{"compound": "monoclinic Mg₂Y₃Au₃In", "space_group": "Cm", "system": "mercury incorporated on the gold sublattice (next to 2 In, 4 Mg and 3 Y), substituted fraction x = 1/9", "method": "r²SCAN", "density of states within about 0.4 eV of the Fermi energy [states/eV per atom]": 0.591}
{"compound": "epsilon-FeSi-type nickel monosilicide", "method": "rev-vdW-DF2", "density of states within about 0.4 eV of the Fermi energy [states/eV per atom]": 0.356}